Simulation summary

compound & space group & system & functional & result \\
\hline
chalcopyrite magnesium silicon nitride(110) surface & - & 8.2 Å film & DFT-PBE & surface energy σ 2.0 J m⁻² \\
NaAgCl2 & P3m1 & Cd substituting for Na (site 2 of 3), 16.7% Cd & DFT (r2SCAN) & unit-cell parameter a 3.957 Å; c-axis lattice parameter 19.42 Å; average distance from the dopant site to its 6 nearest neighbors 3.010 Å; relative change in mean atomic volume 1.798 % \\